NaTlCo₂Cl₈ (space group P-1) by r²SCAN+U+rVV10 → electron mass (at 20° from [101]) 22 m_e, electron mass (at 4° from [10−1]) 32 m_e
TmI3 (space group C2/m) by r²SCAN+rVV10 → electron mass (along b) 0.56 m_e, electron mass (at 10° from [101]) 0.70 m_e, electron mass (at 10° from [10−1]) 1.5 m_e
C₁₂H₁₂N₂O₃ (space group P-1) by r²SCAN+rVV10 → electron mass (at 3° from [10−1]) 13 m_e, electron mass (at 19° from [101]) 19 m_e
Ba₂SiPo₂S₂ (space group P2₁/m) by r²SCAN+rVV10 → electron mass (along c) 0.19 m_e, electron mass (normal to the bc plane) 0.83 m_e, electron mass (along b) 1.2 m_e
MnFe₂Ti₃(PO₄)₆ (space group P1) by r²SCAN+U → electron mass (at 2° from [111]) 26 m_e
C₃₂H₃₆N₂ (space group P-1) by r²SCAN+rVV10 → electron mass (at 16° from a) 0.93 m_e, electron mass (at 17° from the normal to the ac plane) 4.3 m_e
Pa₆CCl₁₅ (space group I4mm) by r²SCAN+rVV10 → electron mass (in the ab plane) 19 m_e, electron mass (along c) 29 m_e
Hf₇SiO₁₆ (space group P1) by r²SCAN → electron mass (at 4° from b) 3.4 m_e, electron mass (normal to the ab plane) 6.3 m_e, electron mass (along a) 8.7 m_e